At the r2SCAN+rVV10 level, MgZrNi2 (No. 225) (+2.25% shear strain between [001] and [110]) shows a DOS near EF (about ±0.2 eV) of 0.684 states/eV per atom, a mean Fermi velocity ⟨vF⟩ of 4.805 10⁵ m/s, an energy relative to the unstrained structure of 1.669 meV atom⁻¹ and a shear stress of 1.554 GPa.

At the PBEsol level, CaCd5 (No. 191) shows a DOS near EF (about ±0.2 eV) of 0.375 states/eV per atom, a direction-averaged Drude plasma frequency of 5.666 eV, an unscreened plasma energy in the basal plane of 5.355 eV, a Drude plasma frequency for light polarized along c of 6.243 eV, an orientation-averaged ρλ product of 14.29 10⁻¹⁶ Ω m² and a resistivity–mean free path product in the basal plane of 15.01 10⁻¹⁶ Ω m².

According to HSE06, Ta3NbW2C3 (P3m1) has a DOS near EF (about ±0.2 eV) of 0.275 states/eV per atom.

According to rVV10, Sr2Pd3In (No. 166) has a DOS near EF (about ±0.2 eV) of 0.444 states/eV per atom.

According to LAK, CuGa2Te4 (No. 111) has a DOS near EF (about ±0.2 eV) of 0.487 states/eV per atom.

At the LDA level, BaLaAu2Sn2 (P-3m1) (+1.5% uniaxial strain along [0001], other dimensions held) shows a DOS near EF (about ±0.2 eV) of 0.657 states/eV per atom.

According to PBEsol, CaLiAuAl (No. 36) (on the lattice of CaMgAuAl) has a DOS near EF (about ±0.2 eV) of 0.478 states/eV per atom.

At the r2SCAN level, Ti2VPt (P4/mmm) shows a DOS near EF (about ±0.2 eV) of 0.864 states/eV per atom, a mean Fermi velocity ⟨vF⟩ of 3.663 10⁵ m/s, a direction-averaged Drude plasma frequency of 5.206 eV, an unscreened plasma energy in the basal plane of 5.737 eV, a Drude plasma frequency for light polarized along c of 3.937 eV and an orientation-averaged ρλ product of 8.376 10⁻¹⁶ Ω m².